[r2SCAN+rVV10] bare NiAl(110) surface, surface Al atom (bonded to 6 Ni and 4 Al, and to As of the adsorbate; level with the adsorbate-free surface's top heavy atom; one of 2 alike) beside reacted AsH3 (split into AsH (on Al and Ni) and 2 × H (on Ni)), coverage 1.08 × 10¹⁴ cm⁻² (remark: other products may be lower): smallest bonded Al–Ni distance = 2.43 angstrom, longest Al–Ni bond length = 2.73 angstrom, min. Al-Al bond distance = 2.88 angstrom, max. Al-Al bond distance = 2.94 angstrom, d(Al–As_ads) = 2.49 angstrom